Calculated properties

1. hexagonal Ga4Ag6Ca [P-6m2], Pt-on-Ag substitution (10-fold site), substitution level 1/18: hybrid DFT (HSE06) (remark: doubtful: it includes the strain energy of another functional's geometry) ΔE_sub -1.44 eV
2. monoclinic Pb5Mg2S5Se2 [Cm], Te-on-S substitution (site 5 of 5), substitution level 1/15: TM (remark: doubtful: it includes the strain energy of another functional's geometry) ΔE_sub 0.91 eV